1. Na4BaP2 in R-3m: DD-RSH-CAM calculated minimum direct band gap 1.524 eV